BaRuSi (P4/nmm) was studied in DFT (r2SCAN), where its volume equals 30 Å³ per atom.
HfCo4B4 (I41/acd) was studied in DFT (r2SCAN), where its volume equals 9 Å³ per atom.
RbMgSb (P63/mmc) was studied in DFT (r2SCAN), where its volume equals 38 Å³ per atom.
Yb2Si5N8 (Pmn21) was studied in DFT (r2SCAN), where its volume equals 12 Å³ per atom.
Within hybrid DFT (HSE06), Ba12Sr4Ca7Mo8O45(BO3) (P1) is found to have a volume of 15 Å³ per atom.
Be4BPS4 (R3m) was studied in HSEsol, where its volume equals 14 Å³ per atom.
K2Sc6Te9 (P-31m) was studied in r²SCAN+rVV10, where its volume equals 31 Å³ per atom.
Within DFT (r2SCAN), AgCdIn2V3O12 (C2/c) is found to have a volume of 14 Å³ per atom.
NdBCSe (Cmce) was studied in r²SCAN+rVV10, where its volume equals 16 Å³ per atom.
Within r²SCAN+U, K3Mn2HfO6 (C2) is found to have a volume of 14 Å³ per atom.
Within optB86b-vdW, Ge8Se7S (Cc) is found to have a volume of 24 Å³ per atom.
LuCuMg2W4O16 (P2/c) was studied in hybrid DFT (HSE06), where its volume equals 12 Å³ per atom.
Ca4TeO7 (P21) was studied in hybrid DFT (HSE06), where its volume equals 14 Å³ per atom.
CoAu2Ge2 (P-3m1) was studied in DFT (r2SCAN), where its volume equals 16 Å³ per atom.
Within DFT (r2SCAN), LuFe2SiC (Cmcm) is found to have a volume of 13 Å³ per atom.
Within r²SCANh, Bi2MnO4 (P42/mbc) is found to have a volume of 17 Å³ per atom.